First-principles data

Task: estimate the HSE06, without spin-orbit coupling result for CuSCN (P63mc).
Answer: theoretical band gap in the photodiode 3.50 eV

Task: estimate the DFT (r2SCAN) result for Sn8RbCs15Br12Cl36 (Pmm2, #25).
Answer: volume 33 Å³/atom